compound & symmetry & system & method & remark & result \\
\hline
wurtzite zinc oxide & - & interstitial O ($\mathrm{O_{i}}$), charge +1, spin 1/2, about C1 symmetry, nucleus: Zn with 4 O at 1.97 to 1.98 Å, 2.92 Å from the atom with the most spin & PBEsol on HSE06 geometries & the isotropic part lacks core polarization & isotropic ⁶⁷Zn hyperfine coupling a -1.22 MHz; axial ⁶⁷Zn hyperfine coupling b (A∥ = a + 2b) 0.30 MHz \\
a-Si$_{3}$N$_{4}$ with 4.3 NH$_{2}$/nm² and 4.3 NH/nm² & - & reaction Ru(chd)(CO)3 → Ru(chd)(CO)2* + CO (Ru(chd)(CO)3 = tricarbonyl(1,3-cyclohexadiene)ruthenium) at a full inhibitor layer of butanal (bound by butanal → C4H8O*; 0.9 per nm²), 1.16 nm² cell, gas at 10 Pa & transition-state theory on ωB97M-V//r2SCAN+rVV10 & not checked against measurements; an unconfirmed saddle; its edge-sharing tetrahedra may be unusually reactive; one patch of a glass that a learned potential made; the slab has a lower form; with estimated vibrations & Arrhenius activation energy of the reaction from the adsorbed state (250 °C) 1.62 eV; log10 of the rate constant of the reaction from the adsorbed state in s⁻¹ (250 °C) -2.5; log10 of the reverse rate constant in s⁻¹ (250 °C) 2.9; log10 of the reaction probability per collision (250 °C) -13.1 \\
the reaction SiCl(CH3)2* → SiClCH3* + CH3* on W(110) & - & - & rev-vdW-DF2 & not checked against measurements & reaction energy (each species adsorbed separately) -0.12 eV \\
solid-state Sn$_{2}$F$_{4}$ & - & molecules joined by long bonds, space group C2/c, 4 formula units per primitive cell & r2SCAN+rVV10//rev-vdW-DF2 & the same calculation in rev-vdW-DF2 missed its lab check on differences between like compounds; melting and decomposition are ignored & log10 of the vapor pressure in Pa (25 °C) -17.5; log10 of the vapor pressure in Pa (350 °C) -0.9; log10 of the vapor pressure in Pa (400 °C) 0.2; log10 of the vapor pressure in Pa (450 °C) 1.2; sublimation temperature at a vapor pressure of 1 Torr 778 K \\
reaction Rh(EtCp)* + H* → Rh* + EtCpH* on Rh(111) & - & EtCpH: 1-ethylcyclopentadiene & rev-vdW-DF2 & this method puts whole depositions too far uphill & reaction energy (each species adsorbed separately) 0.78 eV \\
CH$_{3}$C(C)CH* → CH$_{3}$CC* + CH* on Al-terminated RuAl(100) & - & - & rev-vdW-DF2 & - & C-C distance in the transition state (breaking bond) 2.25 Å; magnitude of the transition state's imaginary frequency (rigid slab) 300 cm-1; net Bader charge on the adsorbate in the transition state -3.35 e; zero-point correction to the forward barrier -0.15 eV \\
gaseous SnCl3(OMe) & - & name: trichloro(methoxo)tin & ωB97M-V//ωB97X-D3(BJ) & - & change in the cation's energy on relaxing from the neutral's geometry -0.83 eV; change in the anion's energy on relaxing from the neutral's geometry -1.32 eV \\
a-Ru$_{70}$Ta$_{30}$ & - & without spin & PBEsol on rescaled r2SCAN cells & not checked against measurements; a learned potential made the glass & density 13.85 g/cm³ \\
an isolated pair of neutral Tc and Au atoms & - & lowest electronic state found, the interaction energy over the bare nuclei's repulsion & scalar-relativistic r2SCAN & not checked against measurements; r2SCAN's free Tc atom has a configuration that isn't the lowest in CCSD(T) & screening function (1.1 Å apart) 0.00362; screening function (1.2 Å apart) 0.00249; screening function (1.3 Å apart) 0.00171; screening function (1.4 Å apart) 0.00118; screening function (1.5 Å apart) 0.000808; screening function (1.6 Å apart) 0.000529 \\
gas-phase ion-pair formation e⁻ + SiCpH2 → SiCpH⁺ + H⁻ + e⁻ & - & - & r2SCAN-D4//ωB97X-D3(BJ) & not checked against measurements & thermochemical threshold energy at 0 K 8.90 eV \\
SiH$_{4}$ on mono-H-terminated Si(100)-(2×1), both dimer atoms carrying one H each & - & coverage 0.85 per nm², intact & r2SCAN+rVV10 & not checked against measurements & adsorption energy (negative if bound) -0.19 eV \\
hexagonal La2O3 & P-3m1 & interstitial Ta & DFT (r2SCAN) & - & Bader charge of the Ta atom (defect charge +5) 2.96 e; Bader charge of the Ta atom (defect charge +3) 2.25 e; Bader charge of the Ta atom (defect charge +1) 1.75 e \\